Computed values

Compound; Space group; Case; Functional; Remark; Result; measured
RbKTe; P4/nmm; -; PET-OMat-S (machine-learned potential); -; average volume per atom 45.8 Å³ per atom; -
tetragonal Au3YGe; P4mm; -; PET-MAD-S 1.6 (machine-learned potential); -; minimum optical phonon frequency ω_min at the Γ point (imaginary modes negative) 58.23 cm-1; -
rhombohedral Sc2Zn2MgO6; R3m; -; PBEsol; doubtful; CBM effective mass 0.36 mₑ; -
In4AlGaP2As4; Cm; -; HSE06; -; "a-axis lattice constant 21.70 Å; unit-cell edge length b 4.169 Å; cell length c 7.220 Å; density 4.947 g cm⁻³; mean distance to the closest neighbouring atom 2.513 Å; β (conventional cell) 109.4 degrees"; -
tetragonal Cr3Sr2As2O2; I-4m2; at 12 GPa; mBEEF; -; average volume per atom 15.1 Å³ per atom; -
rhombohedral Tl4CdP4S; R3m; keeping the CdIn4P4S lattice; r²SCAN; -; minimum optical phonon frequency ω_min at the Γ point (imaginary modes negative) 23.68 cm-1; -
tetragonal La2N; P4/mmm; -; TM; -; average volume per atom 23.8 Å³ per atom; -
alpha-ThSi2-type LaSi2; -; -; r²SCAN; -; electron-phonon resistivity at 300 K 21.0 μΩ·cm; resistivity 274 μΩ cm (298 K)
tetragonal CoIn4; I4/mmm; -; SevenNet-l3i5 (machine-learned potential); -; formation enthalpy 0.06 eV atom⁻¹; -
Nb8AsP7; Cmm2; -0.8% biaxial strain in the (010) plane; MACE-MPA-0 (machine-learned potential); -; average volume per atom 15.6 Å³ per atom; -
tetragonal Zr2CO; P4/mmm; -; rev-vdW-DF2; -; "mean density of states in a window of roughly ±0.2 eV centred on EF 0.368 states/eV per atom; mean Fermi velocity ⟨vF⟩ 7.339 10⁵ m/s"; -
tetragonal InLuP2O8; I-4m2; -; HLE16; -; CBM effective mass 0.63 mₑ; -
orthorhombic CdZn2Se2Te; Cmc2_1; -; LDA; -; formation enthalpy -0.55 eV atom⁻¹; -
rhombohedral Cu2MgBa; R-3m; -; HSE12s; -; calculated Eg 0.00 eV; -
Bi2Te2O7; C2/m; -; BEEF-vdW; -; formation enthalpy -1.19 eV atom⁻¹; -
MnFeB2; Imm2; -; LDA; -; "mean density of states in a window of roughly ±0.2 eV centred on EF 0.684 states/eV per atom; mean Fermi velocity ⟨vF⟩ 2.603 10⁵ m/s"; -
tetragonal Ca2NaPO; P4/mmm; -; PBEsol; -; average volume per atom 18.5 Å³ per atom; -
Ti2InC; P63/mmc; +1.2% biaxial strain in the (10-10) plane; LDA; -; calculated Eg 0.00 eV; unstrained Ti2InC (P63/mmc): band gap 0 eV (a metal, no gap)
orthorhombic PdSb2; Pnnm; under uniaxial strain of -1.2% in the [010] direction; PET-OMAD-S (machine-learned potential); -; minimum optical phonon frequency ω_min at the Γ point (imaginary modes negative) 66.55 cm-1; -
orthorhombic AlGa3P2N2; Pmm2; -; PBEsol; -; average volume per atom 15.2 Å³ per atom; -
cubic Cu4AuHf; F-43m; at 2 GPa; optB86b-vdW; -; mean density of states in a window of roughly ±0.2 eV centred on EF 0.511 states/eV per atom; -
trigonal Zn2Au2SrMg; P-3m1; -; vdW-DF-C09; -; average volume per atom 20.2 Å³ per atom; -
tetragonal AlIn2Zr; I4/mmm; keeping the ZrIn2Ga lattice; HSE06; -; calculated Eg 0.00 eV; -
orthorhombic Bi2Ba2O7; Imma; -; WC; doubtful: it includes the strain energy of another functional's geometry; formation enthalpy -1.67 eV atom⁻¹; -
Ti3S4Te2; P3m1; -; r²SCAN+D3(BJ); without LO-TO splitting; ω_max(Γ) 377 cm-1; -
AgCuAl2; P63mc; -; MACE-MPA-0 (machine-learned potential); without LO-TO splitting; ω_max(Γ) 293 cm-1; -
monoclinic PtNbGe; P2_1/m; -; PBEsol; without LO-TO splitting; ω_max(Γ) 262 cm-1; -
tetragonal ZnPtY2; P4/mmm; -; PBEsol; -; "mean density of states in a window of roughly ±0.2 eV centred on EF 0.568 states/eV per atom; mean Fermi velocity ⟨vF⟩ 5.000 10⁵ m/s; shear modulus (VRH average) 39.30 GPa; modulus of elasticity (Hill average) 102.6 GPa; elastic stiffness c11 139.3 GPa; elastic stiffness c12 72.81 GPa"; -
tetragonal V3ZrP2; I4mm; -; HSE12s; without LO-TO splitting; ω_max(Γ) 455 cm-1; -
tetragonal Al4Ir6VTa; I4/mmm; +2.4% uniaxial deformation along [001], cell otherwise fixed; PBEsol; -; "mean distance to the closest neighbouring atom 2.626 Å; shortest Al nearest-neighbour distance 2.600 Å; longest Al–neighbour distance in the first coordination sphere 2.607 Å"; -
hexagonal Ga3Cu2Y; P6/mmm; -; r²SCAN; -; average volume per atom 16.1 Å³ per atom; -
cubic InZnLaSr; F-43m; -; AM05; -; "mean density of states in a window of roughly ±0.2 eV centred on EF 0.733 states/eV per atom; mean Fermi velocity ⟨vF⟩ 3.077 10⁵ m/s"; -